DFT results

| Crystal | Space group | Case | Functional | Remark | Result |
|---|---|---|---|---|---|
| Cu₄S₁₆Zr₇ | No. 160 | vanadium at the Zr position, Wyckoff site 9b, x = 0.16, y = 0.84, z = 0.39, growth conditions minimizing the defect formation energy | r²SCAN with HSE06 band edges | - | energy of formation for net charge +1 with the electron chemical potential at the VBM 0.84 eV; energy of formation for net charge 0 with the electron chemical potential at the VBM 1.19 eV; energy of formation for net charge -1 with the electron chemical potential at the VBM 1.89 eV |
| RuSbTa | No. 216 | point defect O_Sb, Δμ at the growth limit of lowest defect ΔH_f | r²SCAN with HSE06 band edges | further charges may be stable | energy of formation for net charge +1 with the electron chemical potential at the VBM 6.43 eV; energy of formation for net charge 0 with the electron chemical potential at the VBM 6.16 eV; energy of formation for net charge -1 with the electron chemical potential at the VBM 6.74 eV; energy of formation for net charge -2 with the electron chemical potential at the VBM 7.84 eV; energy of formation for net charge -3 with the electron chemical potential at the VBM 8.92 eV |